{"formula": "AuCu4Pd3Sn4", "sg": "No. 107", "xc": "r²SCAN", "energy of mixing from PdCuSn and AuCuSn in the P4/nmm structure [meV/atom]": 5.060}